DFT results

PBEsol run on Al2B3P5 in #8, (010) surface, d_slab = 3.4 Å finished: electron affinity = 4.22 eV